Crystal & Case & Method & Remark & Result \\
\hline
amorphous SiO$_{2}$ slab terminated with OH at an areal density of 4.1 nm⁻² & etch step (*O)Si(OH)3 + H2O(g) + NH3(g) → *OH + NH3(g) + Si(OH)4(g) (H2O breaking the last Si-O back bond, with NH3 as the proton's relay; once the site has reacted with 2 H2O), at the Si that starts bonded to O at 1.60, O at 1.61, O at 1.63 and O at 1.64 Å, whose 1.63 Å bond breaks, 1.45 nm² cell & transition-state theory on HSE06-D3(BJ)//r2SCAN+rVV10 with a ωB97M-V cluster correction & r2SCAN+rVV10 missed its lab check on barriers; a higher saddle may lie on the way; one patch of a glass that a learned potential made; one site of one small amorphous model; the products lie above the transition state; the reference surface relaxed to a lower form; the surface is metastable, as it has a lower form & common logarithm of the rate coefficient in s⁻¹ for crossing the barrier from the adsorbed state at 25 °C -9.6; common logarithm of the rate coefficient in s⁻¹ for crossing the barrier from the adsorbed state at 250 °C -0.3; common logarithm of the rate coefficient in s⁻¹ for crossing the barrier from the adsorbed state at 600 °C 4.7 \\
β-phase Si$_{3}$N$_{4}$(0001) at coverages of 6.0 NH$_{2}$ nm⁻² and 6.0 NH nm⁻² & reaction N-H* + Al(iBu)3 → N-Al(iBu)2* + isobutane (first ligand exchange), 1.50 nm² cell & transition-state theory on HSE06-D3(BJ)//r2SCAN+rVV10 & r2SCAN+rVV10 missed its lab check on barriers & common logarithm of the rate coefficient in s⁻¹ for reaction from the adsorbed state at T = 100 °C -4.1; common logarithm of the rate coefficient in s⁻¹ for reaction from the adsorbed state at T = 200 °C -0.6; common logarithm of the rate coefficient in s⁻¹ for reaction from the adsorbed state at T = 300 °C 1.7; common logarithm of the rate coefficient in s⁻¹ for reaction from the adsorbed state at T = 400 °C 3.3 \\
Si(100)-(2×1), with one H on each dimer atom & reaction Si-H* + Al(OiPr)3 → Si-Al(OiPr)2* + iPrOH (ligand exchange on a hydrogen-ended surface), 1.18 nm² cell & transition-state theory on HSE06-D3(BJ)//r2SCAN+rVV10 & not checked against measurements; crowded by its periodic images; the products lie above the transition state & common logarithm of the rate coefficient in s⁻¹ for reaction from the adsorbed state at T = 100 °C 1.9; common logarithm of the rate coefficient in s⁻¹ for reaction from the adsorbed state at T = 200 °C 4.2; common logarithm of the rate coefficient in s⁻¹ for reaction from the adsorbed state at T = 300 °C 5.8; common logarithm of the rate coefficient in s⁻¹ for reaction from the adsorbed state at T = 400 °C 6.9 \\
H-terminated Ge(111) (one H per surface Ge atom) & etch step (*Ge)GeF3 → *GeF + GeF2(g) (GeF2 leaving; once the site has reacted with 2 HF), 1.25 nm² cell & transition-state theory on RPBE//r2SCAN+rVV10 & r2SCAN+rVV10 missed its lab check on barriers & decadic logarithm of the rate coefficient in s⁻¹ for passage over the barrier at 25 °C 2.0; decadic logarithm of the rate coefficient in s⁻¹ for passage over the barrier at 250 °C 7.1; decadic logarithm of the rate coefficient in s⁻¹ for passage over the barrier at 600 °C 9.8 \\